With DFT (r2SCAN), we obtain for the recoil ejection of AlF from the surface of initially clean α-Al2O3(0001) after substitution of O by 2 F (7.3 nm⁻²) (kick along the outward normal to the group AlF as a whole with ligands that it shared with its neighbours, which has 2 Al-O, 3 Al-F and 1 F-Al bonds to the surface and whose Al lies 1.30 Å below the highest atom, 1.37 nm² cell at 0 K) a mean d_Al-O to the surface prior to the kick of 1.92 Å, a mean d_Al-F to the surface prior to the kick of 1.82 Å, a pre-recoil F–Al bond distance between the kicked species and the surface of 1.86 Å, an intragroup Al-F bond length before the kick of 1.75 Å, a total Bader charge of the group before recoil of 1.68 e and a Bader charge on the kicked Al atom before the kick of 2.54 e.